First-principles data

crystal, space group, system, functional, result
Pd7Cu3, "C2/m, monoclinic", "V(Cu)× center (next to 2 Cu and 10 Pd), 30-site supercell", r2SCAN+SOC, electronic DOS in a window of about ±0.4 eV centered on the Fermi energy 1.009 states/eV per atom
Ti2CrPt9, "P4/mmm, tetragonal", "Mo(Cr) center, 1 of 4 replaced", r2SCAN+rVV10, electronic DOS in a window of about ±0.4 eV centered on the Fermi energy 0.620 states/eV per atom; spin polarisation near the Fermi level 35.70 %; highest spin magnetic moment among all atomic sites 3.642 μB
Y3PdZn3Si2, "P31m, trigonal", "Zn(Si)× center, 27-site supercell", MS-PBEl, electronic DOS in a window of about ±0.4 eV centered on the Fermi energy 0.446 states/eV per atom
NbSiSb, "P4/nmm, tetragonal", -, SG4, electronic DOS in a window of about ±0.4 eV centered on the Fermi energy 0.226 states/eV per atom
Mg2Ge, "P31m, trigonal", "H(i)× center, 27-site supercell", WC, electronic DOS in a window of about ±0.4 eV centered on the Fermi energy 0.205 states/eV per atom
hcp Ru, P63/mmc, "Li substituting for Ru, 1 in 36", LDA, electronic DOS in a window of about ±0.4 eV centered on the Fermi energy 0.835 states/eV per atom
LiLaGe2, "Pnma, orthorhombic", "V(Li)× center, 32-site supercell", HSE12s, electronic DOS in a window of about ±0.4 eV centered on the Fermi energy 0.221 states/eV per atom
Hf3ZrTi2N6, "P4/mmm, tetragonal", "Zr(Ti)× center, 48-site supercell", rMS-RPBEl, electronic DOS in a window of about ±0.4 eV centered on the Fermi energy 0.370 states/eV per atom
IrCuIn4, "Fmmm, orthorhombic", "Ag(Cu) center, 1 of 4 replaced", r²SCAN, electronic DOS in a window of about ±0.4 eV centered on the Fermi energy 0.483 states/eV per atom
HfTa4Nb2C7, "C2/m, monoclinic", "N(i)× center, 28-site supercell", MS0, electronic DOS in a window of about ±0.4 eV centered on the Fermi energy 0.277 states/eV per atom
TiRhAs, "P31m, trigonal", "V(Rh)× center, 27-site supercell", r²SCAN, electronic DOS in a window of about ±0.4 eV centered on the Fermi energy 0.720 states/eV per atom
Ag4SbAs3Se4, "Pm, monoclinic", -, WC, electronic DOS in a window of about ±0.4 eV centered on the Fermi energy 0.141 states/eV per atom
Ru3PtAl4, "Pmmm, orthorhombic", "Zn(Al) center (next to 6 Al and 8 Ru), 1 of 16 replaced", GGA-PBEsol, electronic DOS in a window of about ±0.4 eV centered on the Fermi energy 0.571 states/eV per atom
Y2ZrSb3, "I4/mmm, tetragonal", "P(Sb) center (next to 2 Y and 4 Zr), 1 of 15 replaced", r²SCAN, electronic DOS in a window of about ±0.4 eV centered on the Fermi energy 0.249 states/eV per atom
La3Ir7Pd2, "C2/m, monoclinic", "Pt(Ir) center (6-fold site), 1 of 21 replaced", optB88-vdW, electronic DOS in a window of about ±0.4 eV centered on the Fermi energy 0.783 states/eV per atom
Cr23C6, "Fm-3m, cubic", -, rMGGAC, electronic DOS in a window of about ±0.4 eV centered on the Fermi energy 0.792 states/eV per atom